GaSe, neutral vacant Ga site (Va_Ga) in a sheet, 36-atom host supercell / HSE06 hybrid DFT (remark: doubtful) / work function 5.95 eV
Te(0001) surface [No. 152], d_slab = 4.0 Å / DFT (PBEsol) (remark: doubtful) / work function 4.09 eV [measured: Te (P3121): work function = 4.8 eV (approximate value)]